Calculated properties

A 2D form of NbFeS5 (niobium iron sulfide) in No. 11 (1 layer) was studied in r²SCAN+rVV10, where its near-Fermi-level density of states (DOS, window half-width ≈ 0.2 eV) equals 0.277 states/eV per atom, its spin polarisation near the Fermi level equals -61.61 % and its largest local magnetic moment (spin contribution) equals 1.613 Bohr magnetons.
Zr3Ga3Al intermetallic in No. 12 was studied in DFT (PBEsol), where its lowest optical phonon frequency at Γ (imaginary shown as negative) equals 73.63 1/cm.